Crystal	System	Method	Remark	Result
a-InGaZnO4 at a low density of 4.75 g/cm³	O atom (bonded to 3 In and 1 Ga; 2.45 Å from the defect) at interstitial H (charge -1; as a hydroxyl; nearest metals Zn at 2.4 Å, In at 2.5 Å, Zn at 2.5 Å, Zn at 2.9 Å and Ga at 3.1 Å)	r2SCAN	not checked against measurements; a learned potential made the glass; metals trap two of the electrons, and in HSE06 such forms are almost never as stable as charge +1; without the cell's charged background, about 0.2 eV higher per unit of positive charge; with the core hole its sign may differ	initial-state O 1s binding energy relative to the average for oxygen in the defect-free film -0.28 eV; O 1s binding energy shift without final-state effects, relative to the same atom in the absence of the defect -0.03 eV
hydroxylated (101) face of α-cristobalite (SiO2) bearing 4.9 Q³ silanols per nm²	etch step (*O)SiF3 + HF(g) → *OH + SiF4(g) (HF breaking the last Si-O back bond), simulation box with 1.63 nm² in-plane area	transition-state theory on RPBE//r2SCAN+rVV10	r2SCAN+rVV10 missed its lab check on barriers	log10 of the elementary-step rate per free surface site in s⁻¹ from the gas at p = 1 Torr and T = 25 °C -13.7; log10 of the elementary-step rate per free surface site in s⁻¹ from the gas at p = 1 Torr and T = 250 °C -6.9; log10 of the elementary-step rate per free surface site in s⁻¹ from the gas at p = 1 Torr and T = 600 °C -3.2; log10 k (k in s⁻¹, reaction from the adsorbed state, 25 °C) -7.5; log10 k (k in s⁻¹, reaction from the adsorbed state, 250 °C) 0.9